First-principles data

Calculations on Ti3NiAl2N (Fd-3m, no. 227) with GGA-PBEsol yield a phonon-limited resistivity at 300 K along the best direction of 81.05 μΩ cm, a ratio of the highest to the lowest resistivity by direction of 1.00, a phonon-limited resistivity at 77 K by Ziman's formula of 6.69 μΩ cm, a rise of the phonon-limited resistivity with temperature at 300 K of 0.420 % per K, a Drude lifetime of the electrons at 300 K of 23.6 fs and a plasma energy in PBEsol of 1.60 eV. Calculations on Mg3HgSe4 (P-43m) with an optimally tuned hybrid (PBE-based) yield a tuned share of exact exchange at short range of 35.8 % and a spread of the Wannier function that it's tuned on of 3.14 Å². Calculations on KCaBO3 (C2/c) with r²SCAN0 yield a formation energy of -2.79 eV/atom. Calculations on boron carbide (Cm, no. 8) with r²SCAN yield a lattice thermal conductivity in its best direction at 300 K by the Boltzmann equation in r2SCAN of 167.76 W/(m K). Calculations on the (100) surface of LaNi2In2 (C2/m, no. 12) (spin polarization neglected) with r²SCAN yield a surface energy of 1.01 J/m2. With r²SCAN, we obtain for Sc3Ga5O12 (Pm, no. 6) a magnetic moment of 0.00 μB/atom. Calculations on Sr2CaAlO4F (Fmmm, no. 69) with r²SCAN yield a shear modulus of 68 GPa and a Young's modulus of 167 GPa. Calculations on chalcopyrite lithium gallium telluride (I-42d, no. 122) with MPB, on r²SCAN with the gap of HSE06 yield a least pitch of two waveguides at 1550 nm of 1504 nm.